Calculated properties

Within DFT (r2SCAN), Ta4GaC2S (P-6m2, No. 187) is found to have a tantalum 5d density of states at the Fermi energy per eV per tantalum atom of 0.45, a gallium 4s density of states at the Fermi energy per eV per gallium atom of 0.036, a gallium 4p density of states at the Fermi energy per eV per gallium atom of 0.13, a carbon 2p density of states at the Fermi energy per eV per carbon atom of 0.076 and a sulfur 3p density of states at the Fermi energy per eV per sulfur atom of 0.090. Rb2NaTlBr6 (P2_1/c, No. 14) was studied in r²SCAN+rVV10, where its enthalpy of formation equals -1.42 eV per atom. LaSc2Mg (Immm, No. 71) was studied in DFT (r2SCAN), where its lanthanum 5d density of states at the Fermi energy per eV per lanthanum atom equals 0.77, its lanthanum 4f density of states at the Fermi energy per eV per lanthanum atom equals 0.13 and its scandium 3d density of states at the Fermi energy per eV per scandium atom equals 1.05. Within DFT (r2SCAN), NbMo (Cmmm, No. 65) is found to have a shortest Nb–Mo bond length of 2.77 Å.